Calculated properties

We ran DFT-r2SCAN on tetragonal TlLi$_3$Te$_2$Se (P4/mmm, no. 123) (remark: doubtful: the cell and its end members may not have kept one structure) and found that its energy of mixing from Li3TlTe3 and Li3TlSe3 in the Pm-3m structure is 19.49 meV/atom.